crystal	symmetry	functional	volume [Å³ per atom]
Hf2Ti3GeO12	Cmm2	r²SCAN	10.9